Computed values

[DD-PBE0 on HSE06 geometries] 4H-silicon carbide (P6₃mc), S-vacancy pair (S_C–V_Si), 4H polytype, charge -1, spin 1/2, on the hexagonal site of C and the quasi-cubic site of Si, about C1 symmetry, nucleus: C with 3 Si at 1.79 Å, 3.41 Å from the atom with the most spin: A_iso(¹³C) = 8.85 MHz, anisotropic ¹³C HFC A_aniso (A∥ = A_iso + 2A_aniso) = 4.44 MHz, Voronoi spin population of the atom = 0.045 electrons
[r2SCAN with HSE06 band edges] cubic scandium oxide (Ia-3), K at the Sc position, at the 8a Wyckoff position, CN = 6 (O), d_avg = 2.12 Å, growth conditions most favourable for incorporation, Δμ(K) = -1.91 eV, Δμ(Sc) = -8.01 eV, zero = pure element (remark: not converged with the cell's size; not checked against measurements): ΔE_f(q = -2) with the Fermi energy at the VBM = 6.96 eV, formation energy for E_F in the middle of the band gap = 1.26 eV
[r2SCAN ΔSCF on r2SCAN+rVV10 geometries] bare Ti(0001) slab, N atom (in C2H6N; bonded to 2 C, and to 2 Ti of the surface) of reacted SiMe2(NMe2)2 (split into C4H10NSi (on Ti), 2 × H (on Ti) and C2H6N (on Ti)), adsorbed at an areal density of 0.84/nm² (remark: not checked against measurements; other products may be lower): E_B(N 1s) + Φ(adsorbate-free surface) − E_B(N 1s, N bonded to 2 C and Si in SiMe2(NMe2)2 gas) = -0.51 eV, initial-state part of the N 1s shift (relative to N bonded to 2 C and Si in gaseous SiMe2(NMe2)2, after adding the adsorbate-free surface's work function) = 2.33 eV, final-state (screening) part of the N 1s shift (relative to N bonded to 2 C and Si in gaseous SiMe2(NMe2)2, after adding the adsorbate-free surface's work function) = -2.84 eV
[DFT-PBEsol] Pt diffusion along the coincidence interface of Ru(0001) with Ti-terminated TiN(111), domain-matched at 16:13 surface unit cells, 13.9° twist, TiN carrying strains of 0.3% and 0.3% (remark: the same calculation in r2SCAN missed its lab check; an idealized interface): E_m of the substitutional Pt–Ru vacancy pair along [2-1-10] = 2.51 eV, E_m of the substitutional Pt–Ru vacancy pair along [01-10] = 2.51 eV
[r2SCAN + T-matrix] zinc-blende BP (F-43m), Ta on B's site, neutral, 2 unpaired electrons (remark: not checked against measurements; leaves out scattering by the defect's spin or reorientation): lowest resonant phonon-scattering frequency, sharp or broad, from the scattering phase shifts = 2.6 THz
[r2SCAN-D4//ωB97X-D3(BJ)] bimolecular oxidative-addition reaction between W(CO)₅(g) and HBr(g) producing WHBr(CO)₅(g) (remark: the same calculation in ωB97M-V missed its lab check on transition metals' reaction enthalpies; the path may end in a higher isomer of the product): ΔH_rxn at 298 K = -104.0 kJ/mol
[RPBE//rev-vdW-DF2] MoCl₅ adsorbed on the Si-terminated Mo₃Si(110) surface pre-covered by 7.4 Cl nm⁻², surface cell area 1.35 nm² (remark: the same calculation in rev-vdW-DF2 missed its lab check on clean surfaces; the layer rearranges into a higher form than its reference, and a lower one may exist; it may split as it lands; it binds differently on the clean surface): adsorption energy relative to that on the clean surface (positive = destabilized) = 2.63 eV
[BEEF-vdW on rev-vdW-DF2 geometries] bare Cu(110), ordered monolayer of the carboxylic acid C5H10O2 (R-COOH → RCOO* + ½ H2, R = butyl), 4.46 molecules per nm², 2 per cell (remark: not checked against measurements): work function of the unfunctionalized surface = 4.65 eV
[HISS] interstitial H in the GeO₂/Ge(111) interface region, 5.8 Å into the amorphous GeO2 from interface 1, bonded to 1 O at charge +1, bonded to 1 O at charge -1, Fermi level at the VBM of Ge, against H2 molecules (remark: one site in one model; includes a wider rearrangement of the stack; its depth differs with its charge; not checked against measurements): formation energy (q = +1) = -0.26 eV
[r2SCAN ΔSCF on HSE06 geometries] SiO₂/4H-SiC(11-20) system with nitrogen incorporation, O atom (bonded to 1 H at 0.97 Å and 2 Si at 1.74 to 1.75 Å; bonded to the added H; 3.3 Å into the amorphous SiO2 from the interface) at interstitial H (charge +1; 3.1 Å into the amorphous SiO2 from the interface) in a stack (remark: atoms' shifts narrowly missed their lab check; one small model of the interface): O 1s CLS vs. mean BE inside defect-free a-SiO₂ = 4.05 eV
[RPBE//r2SCAN+rVV10] Ge(001)-(2×1):H surface, apart from the reacting sites, reaction GeH3CH3(g) → GeH2CH3* + H* (dissociative adsorption) at the two atoms of one dimer (bare Ge and bare Ge), 2.56 nm² surface cell (remark: r2SCAN+rVV10 missed its lab check on barriers): activation energy from the adsorbed state = 0.52 eV, transition state energy with respect to the isolated reactants = 0.68 eV, energy barrier of the reverse step = 1.75 eV, overall kinetic barrier (largest cumulative energy climb between any state and a later one) = 0.68 eV
[PBEsol ΔSCF on r2SCAN+rVV10 geometries] hydroxylated m-HfO₂(-111) with 2.3 terminal OH, 2.3 bridging OH and 2.3 H₂O per nm², C atom (bonded to 2 C and N) of intact adsorbed aniline, adsorbed at an areal density of 0.76/nm² (remark: not checked against measurements): shift in carbon 1s binding energy from that of carbon bonded to nitrogen and 2 carbon atoms in aniline vapour = -0.36 eV
[CCSD(T)//ωB97X-D3(BJ)] gaseous Ni(CO)3(PH3), name: tricarbonyl(phosphine)nickel (remark: not checked against measurements): AEA (anion consists of loosely bound fragments) = 0.08 eV, negative-ion vertical detachment energy (ion made up of loosely held fragments) = 1.14 eV
[HSE06 on r2SCAN+rVV10 geometries] layered hexagonal GaN alloyed with Mg and Zr (8.33% and 8.33% of the cation sublattice, respectively), flat layers imposed, epitaxially strained to the (0001) plane of the wurtzite phase at -2% biaxial strain, single Ga₄₀Mg₄Zr₄N₄₈ SQS (remark: not checked against measurements): relative energy (wurtzite film = 0) = 537.9 meV per formula unit
[harmonic transition-state theory on RPBE//rev-vdW-DF2] reaction Rh(EtCp)(chd)* + O* → Rh(cyclo[C(CHCH3)CHCHCHCH])(chd)* + OH* on Rh(111), chd: 1,3-cyclohexadiene (remark: an adsorbate's ring lies on the surface, and has nearly left its metal): common logarithm of the rate constant of the back reaction in s⁻¹ per site, at 300 °C and unit coverages = 0.6
[r2SCAN+rVV10] OH-terminated α-cristobalite SiO₂(101) with 4.9 single Si-OH groups per nm², gain peak (mostly the O-H stretch of OH bonded to Hf and Si) in the infrared difference spectrum (after less before, reacting groups only, field normal to the surface, 20 cm-1 line width) of the step O-H* + Hf(OEt)4 → O-Hf(OEt)3* + EtOH, cell area 1.6 nm² (remark: such values missed their lab check in r2SCAN+rVV10; the product may have lower forms): harmonic vibrational wavenumber ν̃ = 3679 cm-1